Calculated properties

With DFT-r2SCAN, we obtain for a neutral B vacancy defect (VB) (site 2 of 2) in BBaS3 in P1 (30-atom cell) a total spin moment ms of the cell of 1 μ_B and a max. atomic spin moment ms of 0.695 μ_B.